C12H9Cl2N3O4 [P-1] by r2SCAN+rVV10 => ΔHf -0.34 eV atom⁻¹
LaCoAs2 [Cmmm] by HSE06 => calculated electronic band gap 0.00 eV
Tl2CaFe3F12 [C2/m] by r2SCAN+U => shortest Fe–F distance 1.91 angstrom, shortest Ca–F distance 2.26 angstrom, shortest Tl–F distance 2.69 angstrom
PdGa3 [Cmcm] by r2SCAN => Vzz(Pd) 3.25 ×10²¹ V/m², Pd quadrupolar asymmetry parameter ηQ 0.24, Pd NQCC (absolute value) 51.8 MHz, highest ν_NQR(Pd) 15.4 MHz
TlCuSn2S4 [Cmcm] by r2SCAN => Vzz(Sn) 3.21 ×10²¹ V/m², Sn quadrupolar asymmetry parameter ηQ 0.46
Rb3Pb2Br3Cl4 [Imm2] by r2SCAN+rVV10 => convex hull distance ΔE_hull 77 meV/atom, E_coh per atom 3.20 eV atom⁻¹, density 3.93 g/cm^3, ΔEf with SOC -1.623 eV atom⁻¹
Cs3MnO3 [P-1] by r2SCAN+U => C44 14.1 GPa, C55 16.4 GPa, C66 12.8 GPa, C14 -1.1 GPa, C15 -3.2 GPa, C16 -0.8 GPa
CaSb2F12 [C2] by r2SCAN+rVV10 shifted to the HSE06 gap => absorption threshold for vertical transitions at α = 1 μm⁻¹ 7.34 eV, calculated absorption edge offset above Eg 0.09 eV, absorption threshold for vertical transitions at α = 10 μm⁻¹ 7.89 eV, absorption coefficient at 589 nm from direct transitions 0.00 per μm, ideal PCE at 0.5 μm absorber thickness (direct transitions only) 0.0 %